DFT results

P6₃mc lead iodide (0001) [4H polytype]/P4₂/mnm manganese dioxide (101) by r2SCAN+rVV10 => separation work 0.24 J/m^2, smallest cross-interface atomic separation 3.32 Å, interface dipole Δ -0.28 eV
Pm-3m ruthenium aluminide (111)/Pnma copper antimony disulfide (001) by r2SCAN+rVV10 (remark: this method failed a lab check: work of separation) => separation work 2.99 J/m^2
Fm-3m ThGe (100)/R-3m KSmS₂ (10-14) by r2SCAN+rVV10 (remark: this method failed a lab check: work of separation) => separation work 1.43 J/m^2
Pm-3m HfRu (110)/P4₂/mnm magnesium fluoride (110) by r2SCAN+rVV10 (remark: this method failed a lab check: work of separation) => separation work 0.90 J/m^2
P4/mmm BaNb4O6(100) on Pnnm FeP2(101) by r2SCAN+rVV10 (remark: this method failed a lab check: work of separation) => separation work 3.19 J/m^2
P4/mbm V₃B₂ (201)/Pca2₁ Bi₂MoO₆ (100) by r2SCAN+rVV10 (remark: this method failed a lab check: work of separation) => separation work 2.83 J/m^2
P2₁/m molybdenum ditelluride (001)/P4₂/ncm gold(I) iodide (001) by r2SCAN+rVV10 (remark: this method failed a lab check: work of separation) => separation work 0.24 J/m^2
Im-3 iridium triphosphide (100)/P4mm barium titanate (100) by r2SCAN+rVV10 => separation work 1.18 J/m^2, smallest cross-interface atomic separation 1.59 Å, interface dipole Δ 3.53 eV
R-3c gallium fluoride (01-12)/Fm-3m K₂Pt (111) by r2SCAN+rVV10 => separation work 0.41 J/m^2, smallest cross-interface atomic separation 2.64 Å, interface dipole Δ 3.08 eV
Im-3m Ra(100) on P-3m1 La2O3(01-11) by r2SCAN+rVV10 (remark: this method failed a lab check: work of separation) => separation work 0.49 J/m^2
R-3m bismuth (01-12)/Pnnm iron diphosphide (010) by r2SCAN+rVV10 (remark: this method failed a lab check: work of separation) => separation work 0.95 J/m^2
C2/m Sr2Ru3O10(10-1) on R-3m NaInS2(10-14) by r2SCAN+rVV10 (remark: this method failed a lab check: work of separation) => separation work 0.83 J/m^2